orthorhombic Cu3TeSe (space group No. 25), 3 + 3 superlattice
functional: DFT (PBEsol)
mean distance from Se to its 5 nearest neighbours: 2.479 Å